First-principles data

At the r²SCAN level, a neutral N vacancy defect (site 3 of 6) in GaAl₅N₆ [Cm] (36-atom cell, from the pure elements) shows a defect formation energy of 6.63 eV.
According to GGA-PBEsol, neutral antisite Si on the Mo sublattice in ordered W₀.₅Mo₀.₅Si₂ [P4/mmm] (24-atom cell, from the pure elements) has a defect formation energy of 5.25 eV.
According to MACE-MPA-0 (machine-learned potential), neutral antisite Co on the Fe sublattice in FeCoNi [P3m1] (27-atom cell, from the pure elements) has a defect formation energy of -0.12 eV.
At the GGA-PBE level, a neutral K vacancy (next to 6 Cl) in K3Cl2Br [P-6m2] (24-atom cell, from the pure elements) shows a defect formation energy of 4.62 eV.
At the r²SCAN level, a neutral Al vacancy defect in ThAl₃ [P6₃/mmc] (24-atom cell, Th-rich) shows a defect formation energy of 0.86 eV.
According to LDA, a neutral Sb vacancy (site 3 of 3) in Bi3Sb3Se4S2 [P3m1] (36-atom cell, from the pure elements) (remark: doubtful: it includes the strain energy of another functional's geometry) has a defect formation energy of 1.45 eV.
According to LAK, a neutral Si vacancy defect (site 7 of 7) in Si₇C₃ [Cm] (30-atom cell, Si-rich) (remark: doubtful: it includes the strain energy of another functional's geometry) has a defect formation energy of -1.33 eV.
At the GGA-PBE level, a neutral Li interstitial in SnGeSi10 [P1] (24-atom cell, from the pure elements) shows a defect formation energy of 0.20 eV.
According to PBE+D3(BJ), a neutral interstitial H atom in willemite-II Si₃N₄ (28-atom cell, N-rich) (remark: doubtful: it includes the strain energy of another functional's geometry) has a defect formation energy of 2.98 eV.
According to PET-MAD-S 1.6 (machine-learned potential), neutral antisite Ag on the Au sublattice (next to 6 Ag and 6 Au) in Au₃Ag₃In₂ [P2] (32-atom cell, from the pure elements) has a defect formation energy of -0.02 eV.
At the PW91 level, a neutral Zn vacancy defect (4-fold site) in Zn₂Sn₃O₈ [P6₃mc] (26-atom cell, from the pure elements) (remark: doubtful: it includes the strain energy of another functional's geometry) shows a defect formation energy of 5.50 eV.
At the LAK level, a neutral Ni vacancy defect in CoNiSi₄ [R3̄m] (24-atom cell, from the pure elements) (remark: doubtful: it includes the strain energy of another functional's geometry) shows a defect formation energy of 2.71 eV.
At the GGA-PBEsol level, a neutral Cu vacancy defect in ordered CuMnAs₀.₅Sb₀.₅ [P4mm] (24-atom cell, from the pure elements) shows a defect formation energy of -0.22 eV.
According to GGA-PBEsol, a neutral Si vacancy in Ge7Si [R3] (32-atom cell, Ge-rich) has a defect formation energy of 1.76 eV.
At the GGA-PBE level, a neutral N vacancy (next to 3 Ta and 3 W) in TaW2N3 [P-6m2] (24-atom cell, from the pure elements) shows a defect formation energy of 1.36 eV.
At the SevenNet-0 (machine-learned potential) level, neutral antisite Mo on the Te sublattice (site 2 of 3) in ordered W₀.₅Mo₀.₅Se₀.₅Te₁.₅ [P3m1] (24-atom cell, from the pure elements) (remark: doubtful: it includes the strain energy of another functional's geometry) shows a defect formation energy of 2.19 eV.
At the GGA-PBEsol level, a neutral Ga vacancy defect in ordered Ga₀.₅Al₀.₅N [P3m1] (36-atom cell, from the pure elements) (remark: doubtful: the run may have ended in a false, metastable or unconverged electronic or spin state) shows a defect formation energy of 7.80 eV.
According to PW91, a neutral N vacancy defect in a sheet of HfNBr (24-atom cell, from the pure elements) (remark: doubtful: it includes the strain energy of another functional's geometry) has a defect formation energy of 4.51 eV.
At the r²SCAN level, the neutral Co self-interstitial in YCoGa₅ [P4/mmm] (28-atom cell, from the pure elements) (remark: doubtful: it includes the strain energy of another functional's geometry) shows a defect formation energy of 0.71 eV.
According to GGA-PBE, a neutral N vacancy defect (site 4 of 4) in Hf₂TiCN₂ [P3m1] (36-atom cell, from the pure elements) has a defect formation energy of 3.23 eV.
According to GGA-PBEsol, a neutral Ga vacancy (site 2 of 3) in Ga3Al4P7 [R3m] (42-atom cell, from the pure elements) has a defect formation energy of 4.51 eV.
At the LDA level, a neutral C vacancy defect in ordered Zn₀.₅Cd₀.₅CO₃ [R3̄] (40-atom cell, from the pure elements) (remark: doubtful: it includes the strain energy of another functional's geometry) shows a defect formation energy of 9.70 eV.
At the AM05 level, a neutral interstitial Li atom in SiC [I4̄m2] (under +1% of biaxial strain in the (001) plane, 32-atom cell, Si-rich) (remark: doubtful: it includes the strain energy of another functional's geometry) shows a defect formation energy of 1.58 eV.
According to r2SCAN+D3(BJ)-ATM, a neutral Ti vacancy in 1T-TiSe2 [P-3m1] (27-atom cell, Ti-rich) has a defect formation energy of 6.37 eV.